Calculations on TiMoSi2 [C2/m] with DFT-r2SCAN yield a ⟨dNN⟩ (Mo site, 12-fold coordination) of 2.756 angstrom.

Calculations on MoB3 [C2/m] with DFT-r2SCAN yield a ⟨dNN⟩ (Mo site, 12-fold coordination) of 2.366 angstrom.